{"compound": "Mg7Ni2Mn7O16", "space_group": "P-42m", "method": "r2SCAN+U", "volume [Å³/atom]": 10.0}
{"compound": "Cu₄MgO₃", "space_group": "P2₁/m, No. 11", "method": "r2SCAN meta-GGA", "volume [Å³/atom]": 10.4}